{"compound": "magnesium aluminium oxide spinel", "system": "[111] axis strained uniaxially by -1.5%", "method": "AM05", "computed bandgap energy [eV]": 5.35}
{"compound": "Bi2SbGaS6", "space_group": "R3m", "system": "pressure: 6 GPa", "method": "TPSSh", "computed bandgap energy [eV]": 0.46}